DFT results

r²SCAN predicts that rutile molybdenum dioxide has a density of 6.205 g/cm³ and a mean distance to the nearest neighbour of 1.998 Å. Experiment gives MoO2 (distorted rutile, P21/c) a density of 6.47 g/cm³.
optB88-vdW gives V2RbCsP4 (F-43m, #216) (remark: without LO-TO splitting) a highest zone-center phonon frequency of 517 cm-1.